| Compound | Symmetry | Functional | Result | experimental value |
|---|---|---|---|---|
| HgCd3Te4 | P-43m | Boltzmann equation in r2SCAN+rVV10 | wave-like tunneling fraction of the lattice thermal conductivity at 300 K from the Boltzmann transport equation with r2SCAN 7.85 %; lattice thermal conductivity anisotropy ratio κ_max/κ_min at 300 K (BTE, r2SCAN) 1.00; 300 K lattice thermal conductivity (LTC) in the lowest-κ direction from r2SCAN Boltzmann transport calculations 1.24 W/mK; average phonon linewidth-to-frequency ratio at 300 K from the Boltzmann transport equation with r2SCAN 4.12 %; r2SCAN BTE lattice thermal conductivity at 300 K, averaged over x, y and z 1.24 W/mK | - |
| orthorhombic Cs₂HfS₃ (cesium hafnium sulfide) | Cmcm, no. 63 | Boltzmann equation in r2SCAN | wave-like tunneling fraction of the lattice thermal conductivity at 300 K from the Boltzmann transport equation with r2SCAN 16.80 %; lattice thermal conductivity anisotropy ratio κ_max/κ_min at 300 K (BTE, r2SCAN) 2.93; 300 K lattice thermal conductivity (LTC) in the lowest-κ direction from r2SCAN Boltzmann transport calculations 0.39 W/mK; average phonon linewidth-to-frequency ratio at 300 K from the Boltzmann transport equation with r2SCAN 6.33 %; r²SCAN-calculated mean κph at 300 K 0.666 W/mK | - |
| orthorhombic Sr₂BeO₃ (strontium beryllium oxide) | Cmce, no. 64 | Boltzmann equation in r2SCAN | wave-like tunneling fraction of the lattice thermal conductivity at 300 K from the Boltzmann transport equation with r2SCAN 11.95 %; lattice thermal conductivity anisotropy ratio κ_max/κ_min at 300 K (BTE, r2SCAN) 1.44; 300 K lattice thermal conductivity (LTC) in the lowest-κ direction from r2SCAN Boltzmann transport calculations 2.88 W/mK; average phonon linewidth-to-frequency ratio at 300 K from the Boltzmann transport equation with r2SCAN 2.72 %; r²SCAN-calculated mean κph at 300 K 3.5 W/mK | - |
| orthorhombic CaPt₃O₆ (calcium platinum oxide) | Cmmm, no. 65 | Boltzmann equation in r2SCAN | wave-like tunneling fraction of the lattice thermal conductivity at 300 K from the Boltzmann transport equation with r2SCAN 0.38 %; lattice thermal conductivity anisotropy ratio κ_max/κ_min at 300 K (BTE, r2SCAN) 1.43; 300 K lattice thermal conductivity (LTC) in the lowest-κ direction from r2SCAN Boltzmann transport calculations 36.04 W/mK; average phonon linewidth-to-frequency ratio at 300 K from the Boltzmann transport equation with r2SCAN 0.57 %; r²SCAN-calculated mean κph at 300 K 43.5 W/mK | - |
| tetragonal ZnLaSbO | P4/nmm, no. 129 | Boltzmann equation in r2SCAN | wave-like tunneling fraction of the lattice thermal conductivity at 300 K from the Boltzmann transport equation with r2SCAN 3.41 %; lattice thermal conductivity anisotropy ratio κ_max/κ_min at 300 K (BTE, r2SCAN) 3.33; 300 K lattice thermal conductivity (LTC) in the lowest-κ direction from r2SCAN Boltzmann transport calculations 1.44 W/mK; average phonon linewidth-to-frequency ratio at 300 K from the Boltzmann transport equation with r2SCAN 2.52 %; r2SCAN BTE lattice thermal conductivity at 300 K, averaged over x, y and z 3.68 W/mK | - |
| orthorhombic Zn₄CdSe₄S | Imm2, no. 44 | Boltzmann equation in r2SCAN | wave-like tunneling fraction of the lattice thermal conductivity at 300 K from the Boltzmann transport equation with r2SCAN 2.00 %; lattice thermal conductivity anisotropy ratio κ_max/κ_min at 300 K (BTE, r2SCAN) 1.34; 300 K lattice thermal conductivity (LTC) in the lowest-κ direction from r2SCAN Boltzmann transport calculations 8.23 W/mK; mode-averaged phonon linewidth normalized by frequency at 300 K with the r2SCAN meta-GGA 1.2 %; r2SCAN BTE lattice thermal conductivity at 300 K, averaged over x, y and z 9.54 W/mK | - |
| tetragonal CdIn₂SnAs₄ (cadmium indium tin arsenide) | I4̄2m, no. 121 | Boltzmann equation in r2SCAN+rVV10 | wave-like tunneling fraction of the lattice thermal conductivity at 300 K from the Boltzmann transport equation with r2SCAN 1.02 %; average phonon linewidth-to-frequency ratio at 300 K from the Boltzmann transport equation with r2SCAN 1.06 % | - |
| tetragonal In₂GeTe | I4̄2d, no. 122 | Boltzmann equation in r2SCAN | wave-like tunneling fraction of the lattice thermal conductivity at 300 K from the Boltzmann transport equation with r2SCAN 1.76 %; lattice thermal conductivity anisotropy ratio κ_max/κ_min at 300 K (BTE, r2SCAN) 1.10; 300 K lattice thermal conductivity (LTC) in the lowest-κ direction from r2SCAN Boltzmann transport calculations 5.18 W/mK; average phonon linewidth-to-frequency ratio at 300 K from the Boltzmann transport equation with r2SCAN 0.99 %; r²SCAN-calculated mean κph at 300 K 5.5 W/mK | - |
| hexagonal SrIn₂As₂ (strontium indium arsenide) | P6₃/mmc, no. 194 | Boltzmann equation in r2SCAN+rVV10 | wave-like tunneling fraction of the lattice thermal conductivity at 300 K from the Boltzmann transport equation with r2SCAN 2.00 %; average phonon linewidth-to-frequency ratio at 300 K from the Boltzmann transport equation with r2SCAN 0.90 % | - |
| monoclinic Sr₃Al₂As₄ (strontium aluminum arsenide) | C2/c, no. 15 | Boltzmann equation in r2SCAN | wave-like tunneling fraction of the lattice thermal conductivity at 300 K from the Boltzmann transport equation with r2SCAN 9.55 %; lattice thermal conductivity anisotropy ratio κ_max/κ_min at 300 K (BTE, r2SCAN) 1.31; 300 K lattice thermal conductivity (LTC) in the lowest-κ direction from r2SCAN Boltzmann transport calculations 1.48 W/mK; average phonon linewidth-to-frequency ratio at 300 K from the Boltzmann transport equation with r2SCAN 1.44 %; r²SCAN-calculated mean κph at 300 K 1.78 W/mK | - |
| Nd3InS6 | Pnnm | Boltzmann equation in r2SCAN+rVV10 | wave-like tunneling fraction of the lattice thermal conductivity at 300 K from the Boltzmann transport equation with r2SCAN 16.98 %; lattice thermal conductivity anisotropy ratio κ_max/κ_min at 300 K (BTE, r2SCAN) 2.44; 300 K lattice thermal conductivity (LTC) in the lowest-κ direction from r2SCAN Boltzmann transport calculations 1.22 W/mK; average phonon linewidth-to-frequency ratio at 300 K from the Boltzmann transport equation with r2SCAN 2.48 %; isotropically averaged lattice contribution to the thermal conductivity at 300 K (vdW-corrected r2SCAN) 1.84 W/mK | - |
| orthorhombic Y₂SO₆ | P2₁2₁2₁, no. 19 | Boltzmann equation in r2SCAN | wave-like tunneling fraction of the lattice thermal conductivity at 300 K from the Boltzmann transport equation with r2SCAN 8.75 %; lattice thermal conductivity anisotropy ratio κ_max/κ_min at 300 K (BTE, r2SCAN) 1.16; smallest principal value of the lattice thermal conductivity tensor at 300 K calculated with the r²SCAN functional 4.19 W/mK; average phonon linewidth-to-frequency ratio at 300 K from the Boltzmann transport equation with r2SCAN 1.77 %; r2SCAN BTE lattice thermal conductivity at 300 K, averaged over x, y and z 4.59 W/mK | - |
| Au2O3 | Fdd2 | Boltzmann equation in r2SCAN | wave-like tunneling fraction of the lattice thermal conductivity at 300 K from the Boltzmann transport equation with r2SCAN 1.25 %; lattice thermal conductivity anisotropy ratio κ_max/κ_min at 300 K (BTE, r2SCAN) 2.67; 300 K lattice thermal conductivity (LTC) in the lowest-κ direction from r2SCAN Boltzmann transport calculations 19.14 W/mK; average phonon linewidth-to-frequency ratio at 300 K from the Boltzmann transport equation with r2SCAN 0.62 %; r²SCAN-calculated mean κph at 300 K 36.28 W/mK | - |
| chalcopyrite zinc germanium phosphide | - | Boltzmann equation in r2SCAN+rVV10 | wave-like tunneling fraction of the lattice thermal conductivity at 300 K from the Boltzmann transport equation with r2SCAN 0.48 %; lattice thermal conductivity anisotropy ratio κ_max/κ_min at 300 K (BTE, r2SCAN) 1.04; 300 K lattice thermal conductivity (LTC) in the lowest-κ direction from r2SCAN Boltzmann transport calculations 42.35 W/mK; average phonon linewidth-to-frequency ratio at 300 K from the Boltzmann transport equation with r2SCAN 0.66 %; isotropically averaged lattice contribution to the thermal conductivity at 300 K (vdW-corrected r2SCAN) 43.6 W/mK | thermal conductivity 36 W/(m K) (chalcopyrite, single crystal) |
| orthorhombic Rb₂Zn₅As₄ (rubidium zinc arsenide) | Cmcm, no. 63 | Boltzmann equation in r2SCAN | wave-like tunneling fraction of the lattice thermal conductivity at 300 K from the Boltzmann transport equation with r2SCAN 18.98 %; lattice thermal conductivity anisotropy ratio κ_max/κ_min at 300 K (BTE, r2SCAN) 1.50; smallest principal value of the lattice thermal conductivity tensor at 300 K calculated with the r²SCAN functional 1.10 W/mK; average phonon linewidth-to-frequency ratio at 300 K from the Boltzmann transport equation with r2SCAN 4.83 %; r2SCAN BTE lattice thermal conductivity at 300 K, averaged over x, y and z 1.45 W/mK | - |
| triclinic Ba₃Ga₄O₉ (barium gallium oxide) | P1̄, no. 2 | Boltzmann equation in r2SCAN | wave-like tunneling fraction of the lattice thermal conductivity at 300 K from the Boltzmann transport equation with r2SCAN 24.46 %; lattice thermal conductivity anisotropy κ_max/κ_min at 300 K (r2SCAN) 1.25; smallest principal value of the lattice thermal conductivity tensor at 300 K calculated with the r²SCAN functional 1.38 W/mK; mode-averaged phonon linewidth normalized by frequency at 300 K with the r2SCAN meta-GGA 3.1 %; r2SCAN BTE lattice thermal conductivity at 300 K, averaged over x, y and z 1.51 W/mK | - |